Calculations on NdTh8(001) (I4/mmm) with DFT (r2SCAN) yield a surface energy of 1.1 J/m2.